formula  space group  case  functional  result
LaPd₂Sb₂  No. 129  Ge dopant on a Sb site (5-fold site), x_Ge = 6.25%  DFT (PBEsol)  DOS near E_F (about ±0.4 eV) 0.415 states/eV per atom
Nb2Ti2CN3  I4/mmm  -  DFT (PBEsol)  crystal density 6.904 g/cm^3; average nearest-neighbor distance 2.143 angstrom; a 4.319 angstrom; c 8.654 angstrom; average distance d_avg from N to the 6 nearest atoms 2.166 angstrom; average distance d_avg from C to the 6 nearest atoms 2.144 angstrom